{"compound": "clean Si(100)-p(2×2) surface with asymmetric dimers", "system": "Ti atom (in Br3Ti; bonded to 3 Br, and to 4 Si of the surface) of reacted TiBr4 (split into Br3Ti (on Si) and Br (on Si)), coverage 0.85 per nm²", "method": "r2SCAN+rVV10", "remark": "other products may be lower", "minimum bond distance r_min(Ti–Br) [Å]": 2.35, "longest Ti-Br bond distance [Å]": 2.63, "shortest adsorbate–surface Ti–Si distance [Å]": 2.54, "largest Ti(adsorbate)–Si(surface) bond distance [Å]": 3.10, "perpendicular height above the outermost heavy atom of the adsorbate-free substrate [Å]": 1.4}
{"compound": "β-Si₃N₄(0001) surface with 6.0 NH₂ and 6.0 NH groups per nm²", "system": "Ti atom (bonded to 4 Br, and to N of the surface) of intact adsorbed TiBr4, coverage 0.67 per nm²", "method": "r2SCAN+rVV10", "minimum bond distance r_min(Ti–Br) [Å]": 2.39, "longest Ti-Br bond distance [Å]": 2.48, "adsorbate–substrate bond distance d(Ti–N) [Å]": 2.10, "perpendicular height above the outermost heavy atom of the adsorbate-free substrate [Å]": 2.1}